| crystal | space group | system | method | remark | result |
|---|---|---|---|---|---|
| HfN4TaV2 | Pmm2, orthorhombic | - | DFT-HSE06 | - | calculated energy band gap 0.0 eV |
| SnSiGe5C | Cm | - | PET-OMAD-S (machine-learned potential) | - | VRH shear modulus G 41.29 GPa; Hill-averaged Young's modulus 105.2 GPa; highest Gamma-point phonon wavenumber of the calculated cell 615.1 cm⁻¹; energy of mixing ΔE_mix (reference states: SnSi6C and SnGe6C, both in space group Cm) 14.98 meV/atom; Poisson's ratio νH in the Hill approximation 0.274; empirical Vickers hardness estimate 6.234 GPa |
| MgO6TeZr | P312, trigonal | +3% biaxial strain in (11-20), no Poisson relaxation | PET-MAD-S 1.6+D3(BJ) (machine-learned potential) | - | E(ε) − E(0) 16.79 meV/atom; mean in-plane stress σ∥ (positive = tensile) 6.776 GPa |
| Mn3Mo2Si | R-3m, rhombohedral | - | SevenNet-l3i5 (machine-learned potential) | - | elastic stiffness coefficient c44 78.90 GPa; Poisson's ratio νH in the Hill approximation 0.342; polycrystalline P-wave velocity 5.849 km s⁻¹; speed of sound (shear waves, polycrystal) 2.869 km s⁻¹; elastic Debye temperature θD 411.5 K |
| V2CuRuNi2Ga2 | C222 | - | HISS | doubtful: it relaxed to a cell whose proportions differ from the given one's by over 8% | lowest optical-branch frequency at the BZ center (negative for an imaginary mode) 89.06 cm⁻¹ |
| ZrPtGe | F-43m | at 4.5 GPa | DFT-HSE06 | - | calculated lowest direct band-gap energy E_dir 2.529 eV |
| HfPt4YZn2 | P-6m2, hexagonal | - | DFT-r2SCAN | - | intrinsic resistivity at 300 K 21 μΩ-cm |
| Ti2Rh | I4/mmm | -1.2% biaxial strain in the (001) plane | SG4 | without LO-TO splitting | highest-frequency Γ mode without LO–TO splitting 352 cm⁻¹ |